the aqueous cleavage of the Ti-N bond of Ti(OH)3-NHTi(OH)3 (a cluster model of the oxidised surface of a nitride of Ti) by HF2⁻ with NH4⁺ (pathway with the new ligand coordinating to the metal first, 3 additional explicit waters, preformed etchant complex at 1 mol/L) was studied in ωB97M-V/SMD//B3LYP-D4 (remark: this method missed its lab check; includes the metal's uptake of water; the metal may hold too few waters; forms with a further bridge, which can be much lower, were left out), where its free energy of the pre-reaction complex with respect to the isolated reactants at 25 °C equals -29.0 kJ/mol, its free energy of the Ti–F bond-forming transition state TS1 relative to the isolated reactants at 25 °C equals -19.9 kJ/mol, its Gibbs free energy of the first intermediate (bond intact, new non-water ligand on the metal) relative to the separated reactants at 25 °C equals -67.0 kJ/mol, its relative free energy of TS2 at 25 °C (Ti-F bond formation, separated reactants taken as zero) equals -44.5 kJ/mol, its ΔG(IM2) relative to isolated reactants (bond unbroken, new metal-bound group other than H₂O, T = 25 °C) equals -87.6 kJ/mol and its Gibbs free energy of the product complex relative to the separated reactants at 25 °C equals -145.6 kJ/mol. Within LC-ωPBE-D3(BJ)/SMD//B3LYP-D4, the aqueous oxidation of the Si-H bond of SiH2(SiH3)-H (a cluster model of silicon) by H2O2 with HF (3 further explicit waters, etchant at 1 mol/L, its parts already together, multistep oxidation) (remark: this method missed its lab check) is found to have a free energy of the pre-reaction complex with respect to the isolated reactants at 25 °C of 28.0 kJ/mol, a first transition-state Gibbs energy referenced to infinitely separated reactants (silicon–fluorine bond formation and 2 hydrogen transfers, 25 °C) of 87.8 kJ/mol, a free energy ΔG of the reaction intermediate referenced to infinitely separated reactants (adduct, 25 °C) of 81.6 kJ/mol, a G(TS2) − G(separated reactants) for H–O bond making, Si–H and O–O bond breaking and H transfer at 25 °C of 153.6 kJ/mol and a Gibbs free energy of the product complex relative to the separated reactants at 25 °C of -396.3 kJ/mol. Within LC-ωPBE-D3(BJ)/SMD//B3LYP-D4, the reaction of OH⁻ with Si(OH)3-CF3 in water that breaks the Si-C bond (cluster model of an as-made or post-plasma low-k film) (microsolvated by 3 extra waters, 1 mol/L etchant, associative route) (remark: this method missed its lab check) is found to have a free energy of the pre-reaction complex with respect to the isolated reactants at 25 °C of -26.9 kJ/mol, a Gibbs free energy difference ΔG at 25 °C of transition state 1 (Si-O formation accompanied by H transfer) with respect to the sum of the isolated reactants of 24.4 kJ/mol, a free energy ΔG of the reaction intermediate referenced to infinitely separated reactants (adduct, 25 °C) of -30.5 kJ/mol, a ΔG(isolated reactants → transition state 2) for Si–C cleavage accompanied by H transfer at 25 °C of 18.4 kJ/mol and a Gibbs free energy of the product complex relative to the separated reactants at 25 °C of -121.5 kJ/mol. Within ωB97M-V/C-PCM//B3LYP-D4, the cleavage of the Zr-O bond in ZrF3-OSi(OH)3 (a model cluster for Zr silicate) by aqueous H3PO4 (3 additional explicit waters, etchant concentration 1 mol/L, via initial coordination of the entering group to the metal) (remark: this method missed its lab check; includes the metal's uptake of water; the metal may hold too few waters; forms with a further bridge, which can be much lower, were left out) is found to have a free energy of the pre-reaction complex with respect to the isolated reactants at 25 °C of -104.5 kJ/mol, a free energy of the Zr–O bond-forming transition state TS1 relative to the isolated reactants at 25 °C of -87.3 kJ/mol, a Gibbs free energy of the first intermediate (bond intact, new non-water ligand on the metal) relative to the separated reactants at 25 °C of -132.6 kJ/mol, a ΔG of TS2 vs. separated reactants (H transfer, 25 °C) of -114.6 kJ/mol, a ΔG(IM2) relative to isolated reactants (bond unbroken, new metal-bound group other than H₂O, T = 25 °C) of -109.3 kJ/mol and a ΔG‡ for Zr-O bond cleavage via TS3 measured from the separated reactants at 25 °C of -98.3 kJ/mol. Within ωB97M-V/C-PCM//B3LYP-D4, H2O2-mediated Ga-N cleavage of cluster GaCl2(H2O)-NHGa(OH)2(H2O) (modelling GaN) in aqueous solution, O-O bond kept (3 additional explicit waters, etchant concentration 1 mol/L, via initial coordination of the entering group to the metal) (remark: this method missed its lab check; includes the metal's uptake of water; the metal may hold too few waters; forms with a further bridge, which can be much lower, were left out) is found to have a free energy of the pre-reaction complex with respect to the isolated reactants at 25 °C of 2.8 kJ/mol, a Gibbs free energy difference ΔG at 25 °C of transition state 1 (Ga-O formation accompanied by H transfer) with respect to the sum of the isolated reactants of 18.3 kJ/mol, a G_rel of the intermediate after coordination of a new non-water ligand to the metal and before bond cleavage (25 °C, reference: separated reactants) of -4.2 kJ/mol, a Gibbs free energy change ΔG on going from the separated reactants to the second TS (Ga–N scission) at 25 °C of 63.4 kJ/mol and a Gibbs free energy of the product complex relative to the separated reactants at 25 °C of -1.3 kJ/mol. Within ωB97M-V/SMD//B3LYP-D4, aqueous peracetic acid with HF oxidizing the Ge-Ge bond of the germanium model cluster Ge(GeH3)3-GeH3 (concerted oxidation pathway, 3 extra explicit waters, 1 mol L⁻¹ pre-associated etchant) (remark: this method missed its lab check) is found to have a free energy of the pre-reaction complex with respect to the isolated reactants at 25 °C of 16.3 kJ/mol and a Gibbs free energy of the product complex relative to the separated reactants at 25 °C of -324.2 kJ/mol. Si-Si bond cleavage in SiH(SiH3)2-SiH3 (a cluster model of silicon) by HF2⁻ in aqueous solution (without additional explicit water molecules, etchant 1 mol L⁻¹, direct path (no adduct)) was studied in r2SCAN-D4/SMD//B3LYP-D4 (remark: this method missed its lab check; with so few waters the separated reactants lie too high, so the etchant seems too reactive), where its free energy of the pre-reaction complex with respect to the isolated reactants at 25 °C equals 24.3 kJ/mol, its ΔG‡ of the first step (concerted Si–F formation and Si–Si cleavage) measured from the separated reactants at 25 °C equals 87.1 kJ/mol, its ΔG(INT) relative to isolated reactants (bond cleaved, new group on central atom, T = 25 °C) equals 81.3 kJ/mol, its ΔG of TS2 vs. separated reactants (H transfer, 25 °C) equals 80.3 kJ/mol and its Gibbs free energy of the product complex relative to the separated reactants at 25 °C equals -49.8 kJ/mol. Within DLPNO-CCSD(T)/CBS//B3LYP-D4 plus ωB97M-V/SMD solvation, Si-Si oxidation in SiHF2-SiH3 (Si cluster model) by aqueous H2O2 + HF (3 extra explicit H2O, preassociated etchant at 1 mol/L, multistep oxidation) (remark: this method missed its lab check) is found to have a free energy of the pre-reaction complex with respect to the isolated reactants at 25 °C of 25.1 kJ/mol, a free energy ΔG of the reaction intermediate referenced to infinitely separated reactants (adduct, 25 °C) of 47.1 kJ/mol, a ΔG_rel(TS2) vs. separated reactants, 2 Si-O bonds made, Si-Si and O-O broken, 25 °C of 62.7 kJ/mol and a Gibbs free energy of the product complex relative to the separated reactants at 25 °C of -554.5 kJ/mol. Within r2SCAN-D4/SMD//B3LYP-D4, HF2⁻-mediated Si–O bond scission in the SiO2 model cluster Si(OH)2F-OSi(OH)3 in water (+1 explicit H2O, [etchant] = 1 M, associative route) (remark: this method missed its lab check; with so few waters the separated reactants lie too high, so the etchant seems too reactive) is found to have a free energy of the pre-reaction complex with respect to the isolated reactants at 25 °C of -19.6 kJ/mol, a free energy of the Si–F bond-forming transition state TS1 relative to the isolated reactants at 25 °C of 8.6 kJ/mol, a free energy ΔG of the reaction intermediate referenced to infinitely separated reactants (adduct, 25 °C) of -5.7 kJ/mol, a relative Gibbs energy of TS2 (Si-O cleavage and H transfer, 25 °C, separated reactants = 0) of 18.6 kJ/mol and a Gibbs free energy of the product complex relative to the separated reactants at 25 °C of -26.5 kJ/mol. the reaction of H3O⁺(aq) with the CdS model cluster Cd(OH)(H2O)2-SH that hydrolyzes the Cd–S bond (1 M etchant, +3 explicit H2O, hydrolytic cleavage) was studied in PBE0-D3(BJ)/SMD//B3LYP-D4 (remark: this method missed its lab check; includes the metal's uptake of water; the metal may hold too few waters), where its free energy of the pre-reaction complex with respect to the isolated reactants at 25 °C equals -42.1 kJ/mol, its Gibbs energy of the transition state relative to the separated reactants (2 Cd-O bonds form and Cd-S breaks, 25 °C) equals 14.8 kJ/mol and its Gibbs free energy of the product complex relative to the separated reactants at 25 °C equals -1.2 kJ/mol. Within LC-ωPBE-D3(BJ)/SMD//B3LYP-D4, the aqueous cleavage of the Si-H bond of SiH2(OH)-H by OH⁻ (3 further explicit waters, etchant at 1 mol/L, associative path) (remark: this method missed its lab check) is found to have a free energy of the pre-reaction complex with respect to the isolated reactants at 25 °C of -6.2 kJ/mol, a Gibbs free energy difference ΔG at 25 °C of transition state 1 (Si-O formation accompanied by H transfer) with respect to the sum of the isolated reactants of 49.0 kJ/mol, a G(first intermediate, adduct) − G(separated reactants) at 25 °C of 18.4 kJ/mol, a Gibbs free energy change ΔG on going from the separated reactants to the second TS (Si–H scission) at 25 °C of 51.6 kJ/mol, a ΔG(separated reactants → Int2) at 25 °C, with the bond cleaved and a new substituent on the central atom of 23.1 kJ/mol and a ΔG(TS3, H transfer) vs. separated reactants at 25 °C of 24.4 kJ/mol. the aqueous cleavage of the Si-P bond of SiH2(OH)-PH2 (a cluster model of phosphorus-doped silicon) by HF2⁻ with NH4⁺ (3 further explicit waters, etchant at 1 mol/L, its parts already together, associative path) was studied in LC-ωPBE-D3(BJ)/SMD//B3LYP-D4 (remark: this method missed its lab check), where its free energy of the pre-reaction complex with respect to the isolated reactants at 25 °C equals 22.4 kJ/mol, its first transition-state Gibbs energy referenced to infinitely separated reactants (silicon–fluorine bond formation and 2 hydrogen transfers, 25 °C) equals 54.6 kJ/mol, its free energy ΔG of the reaction intermediate referenced to infinitely separated reactants (adduct, 25 °C) equals 39.1 kJ/mol, its Gibbs free energy of TS2 (Si–P bond cleavage with 2 H transfers) relative to the separated reactants at 25 °C equals 55.2 kJ/mol and its Gibbs free energy of the product complex relative to the separated reactants at 25 °C equals -67.4 kJ/mol. Within ωB97M-V/C-PCM//B3LYP-D4, H3PO4 attack on an Al(OH)2(H2O)-OAl(OH)2(H2O) cluster representing Al2O3 with Al–O bond rupture in aqueous medium (3 additional explicit waters, etchant concentration 1 mol/L, via initial coordination of the entering group to the metal) (remark: this method missed its lab check; includes the metal's uptake of water; the metal may hold too few waters; forms with a further bridge, which can be much lower, were left out) is found to have a free energy of the pre-reaction complex with respect to the isolated reactants at 25 °C of -61.9 kJ/mol, a free energy of the Al–O bond-forming transition state TS1 relative to the isolated reactants at 25 °C of -39.1 kJ/mol, a G_rel of the intermediate after coordination of a new non-water ligand to the metal and before bond cleavage (25 °C, reference: separated reactants) of -84.6 kJ/mol, a Gibbs free energy change ΔG on going from the separated reactants to the second TS (Al–O scission) at 25 °C of -28.6 kJ/mol and a Gibbs free energy of the product complex relative to the separated reactants at 25 °C of -72.5 kJ/mol. Within DLPNO-CCSD(T)/CBS//B3LYP-D4 plus ωB97M-V/SMD solvation, NH2O⁻ attack on Si(OH)3-H in water leading to Si–H cleavage (microsolvated by 3 extra waters, 1 mol/L etchant, associative route) (remark: this method missed its lab check) is found to have a free energy of the pre-reaction complex with respect to the isolated reactants at 25 °C of -29.1 kJ/mol, a free energy of the Si–O bond-forming transition state TS1 relative to the isolated reactants at 25 °C of 12.0 kJ/mol, a G(first intermediate, adduct) − G(separated reactants) at 25 °C of -3.5 kJ/mol, a Gibbs free energy change ΔG on going from the separated reactants to the second TS (Si–H scission) at 25 °C of 46.2 kJ/mol, a ΔG(separated reactants → Int2) at 25 °C, with the bond cleaved and a new substituent on the central atom of 19.9 kJ/mol and a Gibbs free energy of the product complex relative to the separated reactants at 25 °C of -97.7 kJ/mol. Within r2SCAN-D4/SMD//B3LYP-D4, the Ge wet-etch step modeled by Ge-Ge cleavage of the Ge(GeH3)(OH)2-GeH3 cluster with F⁻(aq) (+1 explicit H2O, [etchant] = 1 M, associative route) (remark: this method missed its lab check; with so few waters the separated reactants lie too high, so the etchant seems too reactive) is found to have a free energy of the pre-reaction complex with respect to the isolated reactants at 25 °C of -10.5 kJ/mol, a free energy of the Ge–F bond-forming transition state TS1 relative to the isolated reactants at 25 °C of 16.2 kJ/mol, a G(first intermediate, adduct) − G(separated reactants) at 25 °C of 3.5 kJ/mol, a ΔG‡ of TS2 (Ge–Ge scission, 25 °C) measured from the separated reactants of 57.9 kJ/mol, a ΔG(separated reactants → Int2) at 25 °C, with the bond cleaved and a new substituent on the central atom of 50.7 kJ/mol and a ΔG(TS3, H transfer) vs. separated reactants at 25 °C of 60.8 kJ/mol. Within PBE0-D3(BJ)/SMD//B3LYP-D4, the aqueous cleavage of the B-O bond of B(OH)2-OSi(OH)3 (a cluster model of borosilicate glass) by HF2⁻ (no further explicit waters, etchant at 1 mol/L, associative path) (remark: this method missed its lab check; with so few waters the separated reactants lie too high, so the etchant seems too reactive) is found to have a free energy of the pre-reaction complex with respect to the isolated reactants at 25 °C of -12.6 kJ/mol, a Gibbs free energy difference ΔG at 25 °C of transition state 1 (B-F formation accompanied by H transfer) with respect to the sum of the isolated reactants of 23.9 kJ/mol, a free energy ΔG of the reaction intermediate referenced to infinitely separated reactants (adduct, 25 °C) of -10.3 kJ/mol, a relative Gibbs energy of TS2 (B-O cleavage and H transfer, 25 °C, separated reactants = 0) of 47.8 kJ/mol and a Gibbs free energy of the product complex relative to the separated reactants at 25 °C of -25.2 kJ/mol. NH2O⁻-mediated Si–Ge bond scission in the SiGe model cluster Si(GeH3)3-GeH3 in water (microsolvated by 3 extra waters, 1 mol/L etchant, associative route) was studied in ωB97M-V/SMD//B3LYP-D4 (remark: this method missed its lab check), where its free energy of the pre-reaction complex with respect to the isolated reactants at 25 °C equals 24.0 kJ/mol, its free energy of the Si–O bond-forming transition state TS1 relative to the isolated reactants at 25 °C equals 34.6 kJ/mol, its G(first intermediate, adduct) − G(separated reactants) at 25 °C equals 4.9 kJ/mol, its ΔG(separated reactants → Int2) at 25 °C, with the bond cleaved and a new substituent on the central atom equals 30.7 kJ/mol, its ΔG(TS3, H transfer) vs. separated reactants at 25 °C equals 70.8 kJ/mol and its Gibbs free energy of the product complex relative to the separated reactants at 25 °C equals -40.3 kJ/mol. In(OH)F(H2O)–NHIn(OH)2(H2O) + H2O (aqueous In–N cleavage, InN cluster model) (model with 3 extra explicit waters, bond hydrolysis in pure water) was studied in ωB97M-V/SMD//B3LYP-D4 (remark: this method missed its lab check; includes the metal's uptake of water; the metal may hold too few waters; forms with a further bridge, which can be much lower, were left out), where its free energy of the pre-reaction complex with respect to the isolated reactants at 25 °C equals -42.5 kJ/mol and its ΔG(TS) relative to separated reactants (In–N bond breaking, H transfer, 25 °C) equals 21.2 kJ/mol. Within ωB97M-V/SMD//B3LYP-D4, aqueous-phase Si–H hydrolysis by H2O in the Si(SiH3)3-H cluster model of Si (1 additional explicit water molecule(s), neat water, direct mechanism without adduct) (remark: this method missed its lab check) is found to have a free energy of the pre-reaction complex with respect to the isolated reactants at 25 °C of 20.7 kJ/mol, a ΔG(separated reactants → TS) at 25 °C for Si–H rupture accompanied by Si–O formation and 2 H transfers of 175.2 kJ/mol and a Gibbs free energy of the product complex relative to the separated reactants at 25 °C of -18.7 kJ/mol. the cleavage of the Ge–O bond by HF in water for the Ge(OH)3-OSiH3 cluster model of oxidized SiGe (no further explicit waters, etchant at 1 mol/L, associative path) was studied in ωB97M-V/C-PCM//B3LYP-D4 (remark: this method missed its lab check), where its free energy of the pre-reaction complex with respect to the isolated reactants at 25 °C equals 7.7 kJ/mol, its Gibbs free energy difference ΔG at 25 °C of transition state 1 (Ge-F formation accompanied by H transfer) with respect to the sum of the isolated reactants equals 70.7 kJ/mol, its G(first intermediate, adduct) − G(separated reactants) at 25 °C equals -10.5 kJ/mol, its ΔG of TS2 vs. separated reactants (H transfer, 25 °C) equals 68.9 kJ/mol, its free energy of intermediate 2 (an adduct) with respect to the isolated reactants at 25 °C equals 7.3 kJ/mol and its ΔG‡ for Ge-O bond cleavage via TS3 measured from the separated reactants at 25 °C equals 6.0 kJ/mol. the aqueous oxidation of the Si-Sb bond of SiH2(OH)-SbH2 (a cluster model of antimony-doped silicon) by H2O2 with F⁻ (3 further explicit waters, etchant at 1 mol/L, its parts already together, multistep oxidation) was studied in PBE0-D3(BJ)/SMD//B3LYP-D4 (remark: this method missed its lab check; a structure keeps a stray imaginary mode), where its free energy of the pre-reaction complex with respect to the isolated reactants at 25 °C equals 3.5 kJ/mol. the SiF2-Si bond along an edge of a ten-atom silicon cage with H caps, as on Si(100), under aqueous peracetic acid/HF oxidation (3 extra explicit H2O, preassociated etchant at 1 mol/L, multistep oxidation) was studied in r2SCAN-D4/SMD//B3LYP-D4 (remark: this method missed its lab check), where its free energy of the pre-reaction complex with respect to the isolated reactants at 25 °C equals 22.7 kJ/mol, its Gibbs free energy difference ΔG at 25 °C of transition state 1 (Si-O formation accompanied by H transfer) with respect to the sum of the isolated reactants equals 36.1 kJ/mol, its free energy ΔG of the reaction intermediate referenced to infinitely separated reactants (adduct, 25 °C) equals 30.2 kJ/mol, its ΔG‡ of TS2 measured from the separated reactants at 25 °C (Si–O formation with Si–Si and O–O scission and 2 H transfers) equals 21.8 kJ/mol and its Gibbs free energy of the product complex relative to the separated reactants at 25 °C equals -499.2 kJ/mol. the aqueous cleavage of the Hf-O bond of Hf(OH)3-OHf(OH)3 (a cluster model of HfO2) by acid hydrolysis with H3O⁺ (4 further explicit waters, etchant at 1 mol/L, hydrolysis) was studied in r2SCAN-D4/SMD//B3LYP-D4 (remark: this method missed its lab check; includes the metal's uptake of water; the metal may hold too few waters; forms with a further bridge, which can be much lower, were left out), where its free energy of the pre-reaction complex with respect to the isolated reactants at 25 °C equals -138.8 kJ/mol, its Gibbs free energy of activation for Hf–O bond cleavage at 25 °C relative to the separated reactants equals -85.7 kJ/mol and its Gibbs free energy of the product complex relative to the separated reactants at 25 °C equals -120.5 kJ/mol. the aqueous cleavage of the Si-N bond of Si(OH)3-NH2 (a cluster model of silicon nitride) by H3PO4 (6 further explicit waters, etchant at 1 mol/L, associative path) was studied in ωB97M-V/C-PCM//B3LYP-D4 (remark: this method missed its lab check), where its free energy of the pre-reaction complex with respect to the isolated reactants at 25 °C equals 0.8 kJ/mol, its free energy ΔG of the reaction intermediate referenced to infinitely separated reactants (adduct, 25 °C) equals -10.6 kJ/mol, its Gibbs free energy change ΔG on going from the separated reactants to the second TS (Si–N scission) at 25 °C equals 12.1 kJ/mol and its Gibbs free energy of the product complex relative to the separated reactants at 25 °C equals -61.3 kJ/mol. the aqueous oxidation of the Ge-H bond of GeH2(SiH3)-H (a cluster model of SiGe) by H2O2 with HCl (3 further explicit waters, etchant at 1 mol/L, its parts already together, one-step oxidation) was studied in LC-ωPBE-D3(BJ)/SMD//B3LYP-D4 (remark: this method missed its lab check), where its free energy of the pre-reaction complex with respect to the isolated reactants at 25 °C equals 27.1 kJ/mol, its free-energy barrier from the separated reactants for formation of the Ge–O and H–O bonds with cleavage of the Ge–H and O–O bonds at 25 °C equals 149.8 kJ/mol and its Gibbs free energy of the product complex relative to the separated reactants at 25 °C equals -351.8 kJ/mol. the Ge–H bond of Ge(SiH3)3–H, a SiGe cluster model, cleaved by F⁻ with NH4⁺ in water (extra explicit H2O: 3, etchant: 1 mol/L, preassociated, pathway: direct, no adduct) was studied in ωB97M-V/SMD//B3LYP-D4 (remark: this method missed its lab check), where its free energy of the pre-reaction complex with respect to the isolated reactants at 25 °C equals 27.8 kJ/mol, its ΔG(separated reactants → TS) at 25 °C for Ge–H rupture accompanied by Ge–F formation and H transfer equals 152.4 kJ/mol and its Gibbs free energy of the product complex relative to the separated reactants at 25 °C equals 61.5 kJ/mol. Within ωB97M-V/C-PCM//B3LYP-D4, HF2⁻-mediated Hf–O bond cleavage in the Hf(OSiH3)2(OH)-OSiH3 cluster model of hafnium silicate in aqueous solution (3 additional explicit waters, etchant concentration 1 mol/L, via initial coordination of the entering group to the metal) (remark: this method missed its lab check; includes the metal's uptake of water; the metal may hold too few waters; forms with a further bridge, which can be much lower, were left out) is found to have a free energy of the pre-reaction complex with respect to the isolated reactants at 25 °C of -63.5 kJ/mol, a free energy of the Hf–F bond-forming transition state TS1 relative to the isolated reactants at 25 °C of -33.1 kJ/mol, a Gibbs free energy of the first intermediate (bond intact, new non-water ligand on the metal) relative to the separated reactants at 25 °C of -103.0 kJ/mol, a relative free energy of TS2 at 25 °C (Hf-F bond formation, separated reactants taken as zero) of -74.5 kJ/mol, a ΔG(IM2) relative to isolated reactants (bond unbroken, new metal-bound group other than H₂O, T = 25 °C) of -139.4 kJ/mol and a ΔG(TS3, H transfer) vs. separated reactants at 25 °C of -111.7 kJ/mol. Within ωB97M-V/SMD//B3LYP-D4, the aqueous cleavage of the Si-N bond of SiF2-NH in the ring SiF2NH(SiH2NH) (a cluster model of silicon nitride) by HF2⁻ (3 further explicit waters, etchant at 1 mol/L, associative path) (remark: this method missed its lab check) is found to have a free energy of the pre-reaction complex with respect to the isolated reactants at 25 °C of 26.5 kJ/mol, a G(first intermediate, adduct) − G(separated reactants) at 25 °C of -10.6 kJ/mol, a ΔG‡ of TS2 (2 H transfers) measured from the separated reactants at 25 °C of -10.0 kJ/mol, a free energy of intermediate 2 (an adduct) with respect to the isolated reactants at 25 °C of -69.9 kJ/mol, a G(INT3, adduct) − G(separated reactants) at 25 °C of -71.3 kJ/mol and a ΔG‡ for Si-N bond cleavage via TS3 measured from the separated reactants at 25 °C of -69.2 kJ/mol. Within r2SCAN-D4/SMD//B3LYP-D4, the aqueous cleavage of the Si-N bond of Si(OH)3-NH2 (a cluster model of silicon nitride) by HF (4 further explicit waters, etchant at 1 mol/L, associative path) (remark: this method missed its lab check) is found to have a free energy of the pre-reaction complex with respect to the isolated reactants at 25 °C of -11.3 kJ/mol, a free energy of the Si–F bond-forming transition state TS1 relative to the isolated reactants at 25 °C of 0.4 kJ/mol, a free energy ΔG of the reaction intermediate referenced to infinitely separated reactants (adduct, 25 °C) of -45.5 kJ/mol, a Gibbs free energy change ΔG on going from the separated reactants to the second TS (Si–N scission) at 25 °C of -29.7 kJ/mol and a Gibbs free energy of the product complex relative to the separated reactants at 25 °C of -55.0 kJ/mol. aqueous peracetic acid with HF oxidizing the Ge-Ge bond of the germanium model cluster GeH2(OH)-GeH3 (3 extra explicit H2O, preassociated etchant at 1 mol/L, multistep oxidation) was studied in LC-ωPBE-D3(BJ)/SMD//B3LYP-D4 (remark: this method missed its lab check), where its free energy of the pre-reaction complex with respect to the isolated reactants at 25 °C equals 17.3 kJ/mol, its first transition-state Gibbs energy referenced to infinitely separated reactants (germanium–oxygen bond formation and 2 hydrogen transfers, 25 °C) equals 42.6 kJ/mol, its free energy ΔG of the reaction intermediate referenced to infinitely separated reactants (adduct, 25 °C) equals 22.0 kJ/mol, its ΔG‡ of TS2 measured from the separated reactants at 25 °C (Ge–O formation with Ge–Ge and O–O scission and 2 H transfers) equals 135.3 kJ/mol and its Gibbs free energy of the product complex relative to the separated reactants at 25 °C equals -373.3 kJ/mol. Sn–N bond cleavage in SnF3-NHSn(OH)3 (a cluster model of the oxidized tin nitride surface) by F⁻ in aqueous solution (3 additional explicit waters, etchant concentration 1 mol/L, via initial coordination of the entering group to the metal) was studied in ωB97M-V/C-PCM//B3LYP-D4 (remark: this method missed its lab check; includes the metal's uptake of water; the metal may hold too few waters; forms with a further bridge, which can be much lower, were left out), where its free energy of the pre-reaction complex with respect to the isolated reactants at 25 °C equals -191.7 kJ/mol, its free energy of the Sn–F bond-forming transition state TS1 relative to the isolated reactants at 25 °C equals -153.2 kJ/mol, its G_rel of the intermediate after coordination of a new non-water ligand to the metal and before bond cleavage (25 °C, reference: separated reactants) equals -236.9 kJ/mol, its G(TS2) − G(separated reactants), Sn–O forming, Sn–N breaking, 25 °C equals -131.3 kJ/mol and its Gibbs free energy of the product complex relative to the separated reactants at 25 °C equals -231.4 kJ/mol. the aqueous cleavage of the Si-N bond of SiCl(OH)2-NHSiH3 (a cluster model of nitride with leftover Cl) by H2PO4⁻ (microsolvated by 3 extra waters, 1 mol/L etchant, associative route) was studied in ωB97M-V/C-PCM//B3LYP-D4 (remark: this method missed its lab check), where its free energy of the pre-reaction complex with respect to the isolated reactants at 25 °C equals 7.6 kJ/mol, its free energy of the Si–O bond-forming transition state TS1 relative to the isolated reactants at 25 °C equals 8.7 kJ/mol, its G(first intermediate, adduct) − G(separated reactants) at 25 °C equals -9.6 kJ/mol, its ΔG of TS2 vs. separated reactants (H transfer, 25 °C) equals 24.5 kJ/mol, its free energy of intermediate 2 (an adduct) with respect to the isolated reactants at 25 °C equals -14.7 kJ/mol and its ΔG‡ for Si-N bond cleavage via TS3 measured from the separated reactants at 25 °C equals 1.2 kJ/mol.